Crystal	Space group	experiment	Theory	Remark	Formation energy [eV/atom]
Sm₂Mn₃Sb₄S₁₂	C2/m	-	revPBE+D3	D3 may have made this false	-0.97
Th7Rh3	P63mc	formation enthalpy = -757.3 kJ/mol, or -0.7849 eV/atom (hexagonal, 298 K)	r2SCANh	-	-0.67
orthorhombic palladium disulfide	-	formation enthalpy = -18.7 kcal/mol (298 K)	PET-OMATPES (a learned potential that was trained on r2SCAN), at its own relaxed structure and not DFT's	-	-0.34
Zn2MoO4(SeO3)	P21	-	r2SCANh	-	-1.62